DFT results

wurtzite AlN (P63mc), Sn on Al's site, charge +1 / PBEsol / separation between the tin atom and each of its 3 nearest nitrogen atoms: 2.03 Å / harmonic tin–nitrogen stretch constant for the 3 closest nitrogen atoms: 13.4 eV/Å² / separation between tin and its 4th closest neighboring nitrogen atom: 2.05 Å / Sn–N stretching force constant for the 4th nearest N atom: 11.4 eV/Å²
wurtzite gallium mononitride, Sn substitutional on Ga ($\mathrm{Sn_{Ga}}$), charge state +1 / HSE06 / separation between the tin atom and each of its 3 nearest nitrogen atoms: 2.03 Å / harmonic tin–nitrogen stretch constant for the 3 closest nitrogen atoms: 13.3 eV/Å² / separation between tin and its 4th closest neighboring nitrogen atom: 2.05 Å / Sn–N stretching force constant for the 4th nearest N atom: 12.2 eV/Å²